formula; space group; method; formation energy per atom [eV per atom]; expt.
orthorhombic strontium hydroxyfluoride; #31; DFT-r2SCAN; -2.78; -
rhombohedral potassium iodate; #161; DFT-r2SCAN; -0.99; KIO3 (P1): formation enthalpy = -501.4 kJ/mol (298 K)
monoclinic LuTiNbO6; #8; DFT-r2SCAN; -3.36; -
CsCl-type thorium monotelluride; -; r2SCAN+rVV10; -1.27; -
tetragonal K2MgF4; #139; r2SCAN+rVV10; -3.44; -
triclinic Ta3Ru4Rh2B6; #1; DFT-r2SCAN; -0.57; -
orthorhombic Li2Ag; #62; DFT-r2SCAN; -0.13; -
tetragonal Y2Pt2In; #127; DFT-r2SCAN; -1.19; -